## the reaction CH3CH(CH3)OH* → CH3CH(CH2)OH* + H* on Rh(111) precovered with 1.9 (Cp) per nm², 1.57 nm² cell
optB88-vdW//rev-vdW-DF2 results
remark: the same calculation in rev-vdW-DF2 missed its lab check on clean surfaces' barriers; any barrier to entering the layer is left out
energy of the transition state relative to the gas-phase reactant: 0.01 eV

## the reaction Co(CH2CHCH2)(CO)3* → Co(CH2CHCH)(CO)3* + H* on Si-terminated CoSi2(111) precovered with 5.4 CH3 per nm², 1.49 nm² cell
r2SCAN+rVV10//rev-vdW-DF2 results
remark: the same calculation in rev-vdW-DF2 missed its lab check on clean surfaces' barriers; the surface itself rearranges; any barrier to entering the layer is left out
energy of the transition state relative to the gas-phase reactant: -0.47 eV

## the reaction Ru(cymene)(chd)* → Ru(cymene)* + chd* on Ru(10-15) precovered with 5.9 NH per nm², 1.69 nm² cell, chd: 1,3-cyclohexadiene, cymene: p-cymene
RPBE//rev-vdW-DF2 results
remark: the layer rearranges into a higher form than its reference, and a lower one may exist; the search may have missed a lower arrangement of the layer; the top lies below the separated reactants or products
energy of the transition state relative to the gas-phase reactant: 1.60 eV
energy of the transition state less that on the clean surface, both relative to the gas: 3.43 eV

## decomposition of Co(CO)<sub>3</sub>(NO)* to Co(CO)<sub>3</sub>* + NO* on I-covered Co/Si-terminated CoSi(100) at 4.3 I/nm², surface cell area 1.17 nm²
RPBE//rev-vdW-DF2 results
remark: any barrier to entering the layer is left out; the top lies below the separated reactants or products
energy of the transition state relative to the gas-phase reactant: 0.78 eV

## the reaction MoCp2Cl2* → MoCpCl2* + (Cp)* on Mo(110) precovered with 6.8 Cl per nm², 1.75 nm² cell
r2SCAN+rVV10//rev-vdW-DF2 results
remark: the same calculation in rev-vdW-DF2 missed its lab check on clean surfaces' barriers; the path may rise further; any barrier to entering the layer is left out; only an estimate, as no saddle converged
energy of the transition state relative to the gas-phase reactant: -0.35 eV

## reaction Ir(cod)(Cp)* → Ir(cyclo[CCH2CH2CHCHCH2CH2CH])(Cp)* + H* on Ir(211) precovered with 7.7 NH per nm², 1.82 nm² cell, cod: 1,5-cyclooctadiene
rev-vdW-DF2 results
remark: this method missed its lab check on clean surfaces' barriers; any barrier to entering the layer is left out
energy of the transition state relative to the gas-phase reactant: 0.00 eV

## reaction Ru(C6H6)(chd)* → Ru(cyclo[CH2CHCHCHCHCH])(C6H6)* + H* on Al-terminated RuAl(100) precovered with 16.1 H per nm², 1.61 nm² cell, chd: 1,3-cyclohexadiene
r2SCAN+rVV10//rev-vdW-DF2 results
remark: the same calculation in rev-vdW-DF2 missed its lab check on clean surfaces' barriers; any barrier to entering the layer is left out; DFT didn't follow the whole path
energy of the transition state relative to the gas-phase reactant: 0.14 eV

## the reaction Mo(CO)6* → Mo(CO)5* + CO* on Si-terminated tetragonal MoSi2(112) precovered with 19.4 Mo per nm², 1.65 nm² cell
r2SCAN+rVV10//rev-vdW-DF2 results
remark: the same calculation in rev-vdW-DF2 missed its lab check on clean surfaces' barriers; only an estimate, as no saddle converged; the top lies below the separated reactants or products
energy of the transition state relative to the gas-phase reactant: -6.02 eV

## surface reaction Si<sub>2</sub>Cl<sub>6</sub>(ads) → 2 SiCl<sub>3</sub>(ads) on Si-terminated Mo<sub>3</sub>Si(110) with 3.0 CO per nm² coadsorbed, surface cell area 1.35 nm²
rev-vdW-DF2 results
remark: this method missed its lab check on clean surfaces' barriers; any barrier to entering the layer is left out; DFT didn't follow the whole path
energy of the transition state relative to the gas-phase reactant: -0.14 eV

## NiCl<sub>2</sub>* → NiCl* + Cl* over Ni-terminated δ-Ni<sub>2</sub>Si(100) (axes b < a < c) in the presence of 9.6 O per nm², surface cell area 1.05 nm²
rev-vdW-DF2 results
remark: this method missed its lab check on clean surfaces' barriers; the layer has a lower arrangement that the search missed; the barrier may be too high, as the path starts above the reactants' lowest state; the surface itself rearranges; the layer rearranges into a higher form than its reference, and a lower one may exist; may include a further rebuilding of the surface; the saddle is mainly another motion than the bond's breaking
energy of the transition state relative to the gas-phase reactant: -3.00 eV
energy of the transition state less that on the clean surface, both relative to the gas: 0.67 eV

## the reaction TiBr4* → TiBr3* + Br* on Si-terminated C54-TiSi2(111) precovered with 17.6 H per nm², 1.36 nm² cell
r2SCAN+rVV10//rev-vdW-DF2 results
remark: the same calculation in rev-vdW-DF2 missed its lab check on clean surfaces' barriers; the layer has a lower arrangement that the search missed; the surface itself rearranges; the search may have missed a lower arrangement of the layer; may include a further rebuilding of the surface
energy of the transition state relative to the gas-phase reactant: 0.20 eV

## surface reaction SiH<sub>3</sub>Cl* → SiH<sub>2</sub>Cl* + H* on CsCl-type RuSi (110), Ru/Si-terminated, carrying 13.4 O per nm² beforehand, surface cell area 0.97 nm²
optB88-vdW//rev-vdW-DF2 results
remark: the same calculation in rev-vdW-DF2 missed its lab check on clean surfaces' barriers; the layer has a lower arrangement that the search missed; the surface itself rearranges; counts from the reactant's rearranged layer; may include a further rebuilding of the surface
energy of the transition state relative to the gas-phase reactant: 1.23 eV

## reaction Sc(Me-amd)Cp2* → Sc(Me-amd)(Cp)* + (Cp)* on Sc/Si-terminated ScSi(010) (axes c < a < b), Me-amd: N,N'-dimethylacetamidinate
optB88-vdW//rev-vdW-DF2 results
remark: the same calculation in rev-vdW-DF2 missed its lab check
energy of the transition state relative to the gas-phase reactant: -2.73 eV

## the reaction cyclo[CH2CH2CH2CH2CH2CH2CH2CH2]* → cyclo[CH2CH2CH2CH2CH2CH2CH2CH]* + H* on Al/Cu-terminated η2-CuAl(001) (axes b < c < a)
RPBE//rev-vdW-DF2 results
energy of the transition state relative to the gas-phase reactant: 1.89 eV

## surface reaction SiClF<sub>3</sub>(a) → SiF<sub>3</sub>(a) + Cl(a) on the Si termination of HfSi(210) (unit cell axes b < c < a)
RPBE//rev-vdW-DF2 results
energy of the transition state relative to the gas-phase reactant: 0.50 eV

## the reaction Cu(hfac)(cod)* → Cu(cyclo[CCH2CH2CHCHCH2CH2CH])(hfac)* + H* on Al-terminated θ-CuAl2(001), cod: 1,5-cyclooctadiene, hfac: hexafluoroacetylacetonate
RPBE//rev-vdW-DF2 results
remark: a lower path, on which other bonds change too, may exist; it probably has a faster way to split
energy of the transition state relative to the gas-phase reactant: 0.75 eV